DFT results

- ordered CdSe0.5Te0.5 (P-4m2), -1.5% uniaxial deformation along [001]: HSE computed minimum direct band gap 1.349 eV, E_strained − E_unstrained 0.567 meV/atom, uniaxial stress (tension positive) -0.375 GPa
- LiCu2SbS4 (I-4): GGA-PBEsol (remark: doubtful: the gap is so narrow that the bands may be crossed or inverted) computed VBM–CBM gap 0.09 eV